Computed values

Within PBEsol+DMFT, Cr<sub>3</sub>NbTi<sub>2</sub>N<sub>6</sub> (chromium niobium titanium nitride) [P3m1] is found to have a largest lasting moment of a d shell in the paramagnet of 2.376 μB and a largest instantaneous moment of a d shell of 2.742 μB.
the Nb-Co-Pb compound NbCo<sub>2</sub>Pb [Fm-3m] was studied in PBEsol+DMFT, where its largest lasting moment of a d shell in the paramagnet equals 0.601 μB, its largest instantaneous moment of a d shell equals 1.708 μB and its mass enhancement of the quasiparticles equals 1.928.